Calculated properties

one Ti atom on substrate-free monolayer 1H-MoS₂ with a Mo-centred vacancy complex that includes all six S neighbours, three from each face | RPBE on r2SCAN+rVV10 geometries (remark: the same calculation in r2SCAN+rVV10 missed its lab check; the top is a crossing of two electronic states; the empty opening is metastable) | energy relative to the free atom (at the transition state for passing through): -6.60 eV | energy relative to an adatom on the pristine sheet (at the transition state for passing through): -4.51 eV
single Mo atom on a pristine 2D InSe sheet, one monolayer thick and freestanding | RPBE on r2SCAN+rVV10 geometries (remark: the same calculation in r2SCAN+rVV10 missed its lab check; the top is a crossing of two electronic states; the highest hop lies on one face, not in the crossing) | energy relative to the free atom (at the transition state for passing through): -0.38 eV